| crystal | system | functional | shortest bond length from Sn to the ligand's ring N [Å] | longest bond length from Sn to the ligand's ring N [Å] | shortest Sn–OH2 bond length [Å] | longest Sn–OH2 bond length [Å] |
|---|---|---|---|---|---|---|
| dication [Sn(C$_3$H$_4$N$_2$)$_2$(H$_2$O)$_2$]²⁺ in water | distorted seesaw, singlet, ligand bound by 2 ring N, protonated at ring N ×2; ligand, in any protonation state: imidazole | B3LYP-D4/C-PCM with no outer waters | 2.263 | 2.271 | 2.514 | 2.524 |